DFT results

DFT (PBEsol) run on α-quartz SiO2 in P3_221, (0001)-oriented surface, 9.1-Å-thick slab finished: surface energy = 2.37 J/m² [observed: SiO2 (quartz, P3121): mean surface energy 0.78 J/m² (powder)]
DFT (PBE) run on In2Ga2Se3Te in P3m1 finished: computed gap between filled and empty levels = 0.000 eV